Calculated properties

Task: estimate the r2SCAN meta-GGA result for interstitial He in Ni2Al3 [P-3m1] (most stable site, He next to 8 Al and 6 Ni).
Answer: smallest ħω of the three localized He modes in a rigid host lattice 58 meV, He LVM energy (middle of 3 modes, fixed host) 67 meV and vibrational quantum hν of He in a rigid host (stiffest of three modes) 67 meV

Q: What does r2SCAN meta-GGA give for He migration by the interstitial mechanism in VSi2 [P6222] (at the highest saddle for diffusion in three dimensions, He next to 1 V and 2 Si)?
A: The lower local-mode energy ħω_⊥ of helium transverse to the path (frozen host) is 75 meV and the upper local-mode energy ħω_⊥ of helium transverse to the path (frozen host) is 122 meV.

Task: estimate the r2SCAN meta-GGA result for interstitial helium diffusion in titanium disilicide [Cmcm, #63] (highest saddle point on the [001] migration path, He adjacent to 2 Ti and 4 Si).
Answer: lower local-mode energy ħω_⊥ of helium transverse to the path (frozen host) 71 meV and upper local-mode energy ħω_⊥ of helium transverse to the path (frozen host) 90 meV

Q: What does r2SCAN meta-GGA give for helium in an interstitial position (He_i) in Mo3Al intermetallic [Pm-3n, #223] (additional low-energy He_i geometry, neighbors Mo ×3 and Al ×1, nearest perfect-crystal Al site 1.68 Å away)?
A: The smallest ħω of the three localized He modes in a rigid host lattice is 52 meV, the He LVM energy (middle of 3 modes, fixed host) is 63 meV and the vibrational quantum hν of He in a rigid host (stiffest of three modes) is 76 meV.

Task: estimate the r2SCAN meta-GGA result for helium in an interstitial position (He_i) in ditantalum nitride [P-31m, #162] (lowest-energy site, He coordinated by 3 Ta and 3 N).
Answer: smallest ħω of the three localized He modes in a rigid host lattice 57 meV, He LVM energy (middle of 3 modes, fixed host) 71 meV and vibrational quantum hν of He in a rigid host (stiffest of three modes) 76 meV